* a-In-W-O (In:W = 14:1) containing an H_i defect: DFT-r2SCAN (remark: a learned potential made the glass; not checked against measurements) standard deviation over sites of the lowest single-hop barrier (charge +1, the proton moves to another O) 0.22 eV
* one F atom replacing one O atom in amorphous In-Ga-Zn oxide (In:Ga:Zn atomic ratio 3:1:2): DFT-HSE06 (remark: a learned potential made the glass; not checked against measurements; a lower hop is often missed; one hop doesn't show how mobile it is; the sites that gave a value needn't be typical) standard deviation over sites of the lowest single-hop barrier (charge +1, F moves to another place) 0.52 eV
* substitutional H on an O site in amorphous indium lanthanum oxide (In/La = 5/1): DFT-r2SCAN (remark: a learned potential made the glass; not checked against measurements; in r2SCAN it would probably ionise first at some sites) standard deviation over sites of the lowest single-hop barrier (charge +1, from H on metal to a hydroxyl) 0.29 eV, standard deviation over sites of the lowest single-hop barrier (charge +1, H moves among the metals) 0.45 eV
* interstitial O in amorphous In-Ga-Zn oxide (In:Ga:Zn = 1:3:2): DD-PBE0 (remark: a learned potential made the glass; not checked against measurements; it may sooner change its charge at some sites; a lower hop is often missed) standard deviation over sites of the lowest single-hop barrier (charge -2, the spare oxide ion moves on) 0.46 eV
* interstitial H in amorphous In-Si oxide (In:Si = 5:1): HISS (remark: a learned potential made the glass; not checked against measurements; only 6 of 18 sites gave a value; in r2SCAN it would probably ionise first at some sites; a larger cell would probably lower r2SCAN's barrier at some sites) standard deviation over sites of the lowest single-hop barrier (charge -1, from H on metal to a hydroxyl) 0.48 eV
* oxygen vacancy in amorphous Sn–Zn–O (Sn:Zn = 1:2): DFT-HSE06 (remark: a learned potential made the glass; not checked against measurements) standard deviation over sites of the lowest single-hop barrier (charge +2, the vacancy moves) 0.35 eV
* interstitial H in amorphous In-W-Zn oxide (In:W:Zn = 3:1:2): HSE06 (relaxed in HSE06) (remark: a learned potential made the glass; not checked against measurements) standard deviation over sites of the lowest single-hop barrier (charge +1, the proton moves to another O) 0.29 eV, standard deviation over sites of the lowest single-hop barrier (charge -1, from H on metal to a hydroxyl) 0.28 eV
* O-site Cl in amorphous Ga-Zn mixed oxide ([Ga]:[Zn] = 1:2): DFT-HSE06 (remark: a learned potential made the glass; not checked against measurements; a lower hop is often missed; one hop doesn't show how mobile it is) standard deviation over sites of the lowest single-hop barrier (charge +1, Cl moves to another place) 0.50 eV